| Crystal | Symmetry | Case | Method | Result |
|---|---|---|---|---|
| C | Fd-3m | Al on C's site next to a vacancy of C, charge -2, spin 1/2, about C2h symmetry, nucleus: C with 3 C at 1.51 to 1.53 Å and 1 Al at 2.00 Å, 2.72 Å from the atom with the most spin, mean of 2 alike | DFT-HSE06 | isotropic ¹³C hyperfine coupling constant -5.20 MHz; dipolar ¹³C hyperfine coupling constant T (A∥ = a<sub>iso</sub> + 2T) -0.10 MHz; Voronoi atomic spin population ρ -0.001 electrons; integrated s spin density inside the atomic PAW sphere -0.001 electrons; p-orbital spin population in the atom's PAW sphere -0.001 electrons |
| 4H-SiC | P63mc | As on Si's site next to Mg on Si's site, 4H polytype, charge 0, spin 1/2, on the quasi-cubic site of Si and the quasi-cubic site of Si, about C1 symmetry, nucleus: C with 4 Si at 1.88 to 1.90 Å, 2.87 Å from the atom with the most spin, the higher in isotropic coupling's size of 2 such | PBEsol on HSE06 geometries | isotropic ¹³C hyperfine coupling constant 11.3 MHz; dipolar ¹³C hyperfine coupling constant T (A∥ = a<sub>iso</sub> + 2T) 6.15 MHz; Voronoi atomic spin population ρ 0.058 electrons |